[transition-state theory on PBE0-D3(BJ)] gas-phase reaction Ti(OiPr)4 + SiH4 → TiH(OiPr)3 + SiH3(OiPr) (remark: not checked against measurements; the saddle lies below the separated products; a lower saddle may have been missed): log10 of the rate per molecule in s⁻¹ under 100 Pa of the co-reactant (200 °C) = -3.9, log10 of the rate per molecule in s⁻¹ under 100 Pa of the co-reactant (300 °C) = -2.9, log10 of the rate per molecule in s⁻¹ under 100 Pa of the co-reactant (400 °C) = -2.2
[r²SCAN+rVV10//rev-vdW-DF2] the reaction SiBr2* → SiBr* + Br* on Si-terminated C49-TiSi2(021) (axes a < c < b) (remark: not checked against measurements): reaction energy (each species adsorbed separately) = -0.84 eV